Simulation summary

Formula  Case  Functional  Remark  Result
bare Mo(110)  band of the antisymmetric Mo-C stretch of C bonded to three Mo and O (mixed with the skeletal bend at C bonded to three Mo and O; one mode per cell) at the reacting site after the step Ru(dmbd)(CO)3 → Ru(dmbd)(CO)2* + CO* (dmbd = 2,3-dimethylbutadiene), 1.1 nm² cell  GGA-PBEsol  the product may have lower forms  d_avg of the bonds involved in the stretching mode 2.304 Å
clean m-ZrO2(-111)  C atom (bonded to 3 H and Al, and to Zr of the surface) of intact adsorbed AlMe2Cl, surface coverage 0.75 nm⁻²  HSE06 ΔSCF on r²SCAN+rVV10 geometries  its lab check passed, but had no case like this  C 1s binding energy (referenced to the vacuum level of the adsorbate-free surface, calibrated to one measured line) 288.63 eV
Langmuir–Hinshelwood reaction between Al(N(CH3)2)3* and RuCl4* yielding Al(N(CH3)2)3Cl* and RuCl3* on the Al/Ru-terminated RuAl(110) slab  -  harmonic transition-state theory on RPBE//rev-vdW-DF2  further bonds break past the saddle  common logarithm of the rate constant of the forward reaction in s⁻¹ per site, at 200 °C and unit coverages 3.0; common logarithm of the rate constant of the forward reaction in s⁻¹ per site, at 300 °C and unit coverages 4.9; common logarithm of the rate constant of the forward reaction in s⁻¹ per site, at 400 °C and unit coverages 6.3; base-10 logarithm of the per-site reverse rate constant in s⁻¹ at 300 °C and unit coverages 12.6
β-ZrF4(-111)  reaction Zr(Me2amd)2* + F* + H(Me2amd)(g) → Zr(Me2amd)3* + HF(g) (Me2amd = N,N'-dimethylacetamidinate) at a top Zr atom (originally bonded to 6 F), 1.80 nm² cell  r²SCAN+rVV10  not checked against measurements  reaction energy of the ligand's uptake 0.15 eV